Computed values

Calculations on an O atom (bonded to 2 In and 1 Ga at 1.82 to 2.16 Å) in a-InGaZnO₄ at a low density of 4.75 g/cm³ (defect-free quenched configuration #7) with LAK on r2SCAN geometries (remark: such values missed their lab check; a learned potential made the glass) yield a quadrupole coupling C_Q of ¹⁷O of 4.49 MHz.